Simulation summary

* scandium nickel phosphide ScNi₄P₂ (P4₂/mnm), (2 1 1) face, without spin polarization: r2SCAN meta-GGA γ_surf 1.8 J/m²
* vanadium boride V₂B (I4/m), (1 1 2) face: r2SCAN meta-GGA γ_surf 3.5 J/m²
* intermetallic Ta₅GaSn₂ (I4/mcm), (3 2 1) face: r2SCAN meta-GGA γ_surf 2.0 J/m²
* UTiNb2O10 (Fddd), (001) surface: r2SCAN meta-GGA γ_surf 0.5 J/m²